{"formula": "La1 Pt5", "sg": "P6/mmm, No. 191", "xc": "r2SCAN meta-GGA", "plasma energy in r2SCAN [eV]": 4.99, "resistivity at 300 K of a square wire 8 nm wide in r2SCAN [μΩ cm]": 19.0, "phonon-limited resistivity at 77 K by Ziman's formula in r2SCAN [μΩ cm]": 4.61, "Drude lifetime of the electrons at 300 K in r2SCAN [fs]": 8.9, "rise of the phonon-limited resistivity with temperature at 300 K in r2SCAN [% per K]": 0.344, "ratio of the highest to the lowest resistivity by direction": 2.20}
{"formula": "ScAlCO", "sg": "P63mc", "xc": "r²SCAN, of the electrons alone, at long wavelengths", "refractive index": 2.650, "birefringence": 0.400}